Calculated properties

pseudobrookite Ga₂TiO₅ by r²SCAN → formation energy -2.50 eV/atom
K₆Si₂O₇ (space group P2₁/c) by a fit to the RPA's screening (on r2SCAN's bands) → inverse range of the screening 1.36 Å⁻¹
Ag₂₄AuP₇Te₃₂ (space group P1) by r2SCAN+rVV10 → bulk modulus 36 GPa
CaMgAg (space group Pnma) by r2SCAN+rVV10 → density 3.89 g/cm³, energy above competing phases -18 meV/atom, cohesive energy 2.65 eV/atom, states at Fermi level 0.49 per eV per atom
La₃BiO₆ (lanthanum bismuth oxide) (space group Ia3̄) by r²SCAN → electron self-trapping energy 0.85 eV, depth of the self-trapped electron's level 2.40 eV, self-trapping energy of an electron on a metal or metalloid 0.85 eV
CaBiO₂Cl (201̄) (space group P2₁/m) by r²SCAN → surface energy 0.41 J/m2
MgZnO2 (space group Pmc21) by r²SCAN → density 4.28 g/cm³, energy above competing phases 51 meV/atom, cohesive energy 4.47 eV/atom
HfCrSi (space group Pnma), no spin by r²SCAN → density 9.56 g/cm³, cohesive energy 5.37 eV/atom, states at Fermi level 0.459 per eV per atom
Zr5Sn3O (space group P63/mcm), (0001) surface by the study of adsorption in BEEF-vdW (on RPBE's structures) → spread of the adsorption energy of H over BEEF-vdW's ensemble 0.07 eV
Sb4SiSe8 (space group F-43m), (111) surface by r2SCAN+rVV10 → surface energy 0.35 J/m2
shandite-type Pd₃Tl₂S₂ (0001) by RPBE → work function 4.27 eV
K₂Ir₃O₈ (potassium iridium oxide) (space group C2/m) by r²SCAN → net magnetic moment 0.00 μB/atom
Mg₃MoO₆ (magnesium molybdenum oxide) (space group R3̄) by r2SCAN+U → shear modulus 72 GPa, Young's modulus 185 GPa
Ti2NbSi (space group P42/n) by r²SCAN (remark: the magnetic order is undecided) → largest atomic moment 0.26 μB, magnetisation 0.00 T, size of the spin polarisation at Fermi level 0.00 %, lead of parallel spins over the best other order -1 meV per magnetic atom
La2NiRuO6 (space group P21/c) by r2SCAN+U → net magnetic moment 0.00 μB/atom
TmZrNi₈As₄ (thulium zirconium nickel arsenide) (space group Cmmm), (401) face by learned potential, on a structure that it relaxed and DFT didn't → adsorption energy of N by a learned potential, on a structure that it relaxed and DFT didn't -0.01 eV
Sc₁₈WMo₂O₃₆ (scandium tungsten molybdenum oxide) (space group P3̄) by r2SCANh → volume 11.2 Å³/atom
Y₁₇Bi₆InO₃₆ (yttrium bismuth indium oxide) (space group P1) by HSEsol → net magnetic moment 0.00 μB/atom
Mg2ScSbO6 (space group R3) by r²SCAN → shear modulus 99 GPa, Young's modulus 248 GPa
ordered Ga₀.₅Al₀.₅Sb (112̄0) (space group R3m) by r2SCAN+rVV10 → semilocal electron affinity 4.16 eV, semilocal ionisation energy 4.86 eV
NaInS₂ (sodium indium sulfide) (space group I4̄2d) by r²SCAN → shear modulus 10 GPa, Young's modulus 26 GPa
Zn₂Si₂SbAs₃ (space group C2) by r2SCAN+rVV10 → calculated band gap 1.00 eV
Li₂FeGaO₄ (lithium iron gallium oxide) (space group Pc), (010) face by the study of adsorption in HSE06+D4 (starting from r2SCAN's structures) → adsorption energy of O by HSE06+D4 3.66 eV
Mg₁₄HgFeSi₈O₃₂ (space group P1̄) by r2SCAN+U → volume 10.6 Å³/atom